1. Ag<sub>2</sub>AsGaO<sub>4</sub> (space group P-3m1, #164), in the unit cell of Ag<sub>2</sub>InGaO<sub>4</sub>: r2SCAN computed E<sub>g</sub>^dir 1.801 eV